Calculations on the CH$_{3}$NCH$_{2}$/Mo(110) adsorption system with detailed balance with unit sticking on r2SCAN+rVV10//rev-vdW-DF2 (remark: the same calculation in rev-vdW-DF2 missed its lab check on binding energies) yield a log10 of the rate constant for desorption in s⁻¹ at 200 °C of -13.1, a log10 of the rate constant for desorption in s⁻¹ at 300 °C of -7.7 and a log10 of the rate constant for desorption in s⁻¹ at 400 °C of -4.0.